Within GGA-PBE, strontium at the potassium position (6-fold site) in K3GaO3 [C2/m] (sublattice concentration 1/12) (remark: doubtful: it includes the strain energy of another functional's geometry) is found to have an energy of substitution of -0.3 eV. Within r2SCAN+rVV10, WMoS4 [Pmmn] (remark: doubtful) is found to have an electron effective mass m* of 0.69 mₑ. Within GGA-PBE, aluminum at the titanium position in Pb3ZrTi2O9 [Cmm2] (sublattice concentration 1/4) is found to have a unit-cell parameter a of 5.502 angstrom, a unit-cell parameter b of 16.51 angstrom, a lattice parameter c of 4.672 angstrom, an average distance from the impurity site to its closest neighbour of 1.802 angstrom and a change in cell volume per atom of -1.147 %. Within r²SCAN, CoNiAl2 [P4/mmm] is found to have a density of states within about 0.2 eV of the Fermi energy of 0.347 states/eV per atom, a mean carrier speed at the Fermi energy of 6.510 10⁵ m/s, a spin polarisation in the vicinity of the Fermi level of 19.89 % and a maximum site-projected spin moment of 0.805 Bohr magnetons. LaIn3 [R-3m] was studied in r²SCAN, where its density of states within about 0.4 eV of the Fermi energy equals 0.450 states/eV per atom. Within r²SCAN, a substitutional niobium dopant in body-centered cubic W (dopant: Nb, 6.25%) is found to have a density of states within about 0.4 eV of the Fermi energy of 0.402 states/eV per atom. Ni2MnGa [I4/mmm] was studied in GGA-PBE, where its density of states within about 0.2 eV of the Fermi energy equals 0.476 states/eV per atom, its mean carrier speed at the Fermi energy equals 4.744 10⁵ m/s, its spin polarisation in the vicinity of the Fermi level equals -2.04 % and its maximum site-projected spin moment equals 3.331 Bohr magnetons. Measurements on Ni2MnGa (Fm-3m) find an ordered moment of 3.05 μB (for Mn, 220 K, powder neutron diffraction). Aluminum at the cadmium position (site 3 of 3) in ordered Cd0.5Zn0.5Te [P3m1] (sublattice concentration 1/9) was studied in PET-OMAD-S (machine-learned potential), where its energy of substitution equals 0.2 eV.